1. CsSrBr3 (Cm), on the lattice of CsSrI3: LDA (remark: doubtful: the cells may differ in a second way, such as a distortion that only some of them made, so their differences needn't come from the stated change) CBM effective mass 0.34 m_0